Formula & Space group & System & Theory & Result & lab value \\
\hline
Cu2VS4 & #111 & - & HSE06+D3(BJ) & computed band gap 0.00 eV & - \\
WMoCSi & #25 & - & PET-MAD-S 1.6 (machine-learned potential) & min. optical phonon freq. at Γ (imag. as negative) 121.3 1/cm & - \\
BaGaAlSe4 & #125 & under biaxial strain of -1.5% in the (001) plane & rev-vdW-DF2 & strain-induced change in total energy 2.511 meV/atom; ⟨σ_∥⟩ (tension positive) -0.931 GPa & - \\
MgAl2O4 & Cmcm & +1% uniaxial strain along [001], other dimensions held & PBEsol & ε(0) 15.1 & unstrained MgAl2O4 (spinel, Fd-3m): static permittivity = 8.3 (ceramic, at 9.3 GHz) \\